DFT-r2SCAN run on beta-ZnP₂, bismuth dopant on a zinc site (site 1 of 2), 1 of 16 replaced finished: length of lattice vector a = 8.853 Å, length of lattice vector b = 7.325 Å, lattice parameter c = 7.644 Å, average bond length at the dopant site (4 nearest neighbors) = 2.704 Å, change in average atomic volume = 2.646 %